DFT results

PBEsol predicts that CuInSb [P4/nmm] (on the lattice of AuInSb) has a DOS within ~0.2 eV of E_F of 0.488 states/eV per atom, a direction-averaged Drude plasma frequency of 7.038 eV, a (ρλ)_avg over directions of 11.09 10⁻¹⁶ Ω m², a ρλ perpendicular to the c-axis of 10.42 10⁻¹⁶ Ω m² and a ρ × λ parallel to the c axis of 12.70 10⁻¹⁶ Ω m².
SCAN gives hexagonal CSiTi2 [P63/mmc, no. 194] (under biaxial strain of +1.5% in the (0001) plane) (remark: doubtful) a DOS within ~0.2 eV of E_F of 0.378 states/eV per atom.
MS0 gives orthorhombic NbSi2 (niobium disilicide) [Cmcm, no. 63] a DOS within ~0.2 eV of E_F of 0.379 states/eV per atom.
WC gives Zr2InAl [I-4m2] a DOS within ~0.2 eV of E_F of 0.597 states/eV per atom and a ⟨v_F⟩ of 3.193 10⁵ m/s.
LDA gives tetragonal Ir4PdPt3 [I4/mmm, no. 139] a DOS within ~0.2 eV of E_F of 1.387 states/eV per atom.
r²SCAN-L predicts that TaNbW2C2 [P3m1] has a DOS within ~0.2 eV of E_F of 0.347 states/eV per atom.
PBEsol predicts that tetragonal Ir5PTi [P4/mmm, no. 123] (in the TiPt5P lattice) has a DOS within ~0.2 eV of E_F of 0.576 states/eV per atom.
r²SCAN gives rhombohedral Au2SbSi [R3m, no. 160] a DOS within ~0.2 eV of E_F of 0.452 states/eV per atom, a ⟨v_F⟩ of 8.862 10⁵ m/s, a direction-averaged Drude plasma frequency of 7.244 eV, an in-plane Drude plasma frequency of 7.346 eV, a Drude plasma energy ħω_p along the c axis of 7.036 eV and a (ρλ)_avg over directions of 9.284 10⁻¹⁶ Ω m².
HISS gives tetragonal Al3CaIr2 [P4/mmm, no. 123] a DOS within ~0.2 eV of E_F of 0.167 states/eV per atom, a Voigt–Reuss–Hill shear modulus of 98.67 GPa, a VRH Young's modulus of 237.4 GPa, an elastic stiffness constant C11 of 316.6 GPa, an elastic stiffness constant C12 of 55.36 GPa and an elastic stiffness constant C13 of 68.61 GPa.
PBEsol predicts that hexagonal Be2Ti [P6/mmm, no. 191] has a DOS within ~0.2 eV of E_F of 0.678 states/eV per atom, a ⟨v_F⟩ of 3.614 10⁵ m/s, a direction-averaged Drude plasma frequency of 4.676 eV, an in-plane Drude plasma frequency of 4.405 eV, a Drude plasma energy ħω_p along the c axis of 5.176 eV and a (ρλ)_avg over directions of 8.882 10⁻¹⁶ Ω m².
WC gives cubic CuHfNbTa [F-43m, no. 216] a DOS within ~0.2 eV of E_F of 0.823 states/eV per atom and a ⟨v_F⟩ of 3.609 10⁵ m/s.
r²SCAN-L gives tetragonal Hf2RuTa2 [I4/mmm, no. 139] a DOS within ~0.2 eV of E_F of 1.130 states/eV per atom.